We ran r2SCAN+rVV10//rev-vdW-DF2 on the reaction HCOO* → HCO* + O* on Ir(111) (remark: not checked against measurements) and found that its reaction energy with each species adsorbed separately is 0.48 eV.